Simulation summary

The (10-10) surface of Mg3TiRh4 (space group R-3m) (3.8 Å film) was studied in DFT (r2SCAN), where its surface energy equals 2.01 J/m2.